Simulation summary

PET-OMat-S (machine-learned potential) gives HfV3Cd2C2 (P3m1, No. 156) a volume of 14.6 Å³ per atom.

HSE06+D3(BJ) gives C14H10N4O4 (P-1) (-0.8% uniaxial strain along [100]) (remark: doubtful) a mean electron effective mass of 4.31 electron masses.

PBEsol gives SrFeAlSe4 (P4/nbm, No. 125) a net magnetic moment of 0.69 μB per atom.

PBEsol predicts that InGaAl3Sb5 (Cm, No. 8) (+1.6% (001) biaxial strain) has a hole mass (harmonic mean over directions) of 0.095 m_e, an energy relative to the unstrained cell of 3.735 meV/atom and a mean in-plane stress, positive in tension of 1.240 GPa.

r2SCAN predicts that Pt2CoNiAl6 (Pm, No. 6) has a volume of 14.7 Å³ per atom.

GLLB-SC gives beta-KrF2 (pressurized to 1 GPa) a hole mass (harmonic mean over directions) of 2.692 m_e.

PBEsol gives LaRuVSi2 (I-4m2) a formation energy of -0.67 eV per atom.

LDA (VWN) gives FeRhPdMn (I-4m2, No. 119) (pressurized to 6 GPa) a density of states within about 0.2 eV of the Fermi level of 0.896 states/eV per atom, a mean Fermi velocity of 2.741 10⁵ m/s and a largest spin moment on one atom of 2.966 μB.

r2SCAN gives Ta3Cr2 (I4/mmm, No. 139) (+3.6% biaxial strain in (001), no Poisson relaxation) a mean distance to the nearest neighbour of 2.719 Å, a shortest distance from Ta to its first shell of neighbours of 2.707 Å and a longest distance from Ta to its first shell of neighbours of 3.323 Å.

r2SCAN gives Nb7Ge (I4/mmm) a density of states within about 0.2 eV of the Fermi level of 1.107 states/eV per atom.

PBEsol predicts that Sr2UCu2S5 (C2/m) (+1% uniaxial strain along [001]) has a longest distance from U to its first shell of neighbours of 2.709 Å and a mean transverse strain of -0.240 %.

r2SCAN gives WSi7C8 (P3m1, No. 156) a calculated band gap of 0.00 eV.

r2SCAN gives TiTaNiSi3 (Amm2) a density of 7.370 g/cm³, a mean distance to the nearest neighbour of 2.536 Å, a lattice constant a of 3.534 Å, a lattice constant b of 3.550 Å, a lattice constant c of 13.35 Å and a mean distance from the Ta site to its 12 nearest neighbours of 2.821 Å.

mBEEF predicts that GeP2O6F2 (P-3, No. 147) (lattice parameters set to TiP2O6F2 values) has a calculated band gap of 5.20 eV.

LDA predicts that AuCoS2 (R-3m) has a shear modulus (Hill average) of 38.57 GPa, a Young's modulus (Hill average) of 105.8 GPa, an elastic constant C11 of 178.0 GPa, an elastic constant C12 of 83.53 GPa and an elastic constant C13 of 105.0 GPa.

PBEsol predicts that Sr4Pd3Sn (Pmm2, No. 25) (lattice parameters set to Sr4Ag3Sn values) has a mean distance to the nearest neighbour of 2.971 Å and a mean distance from the Pd site to its 2 nearest neighbours of 2.761 Å.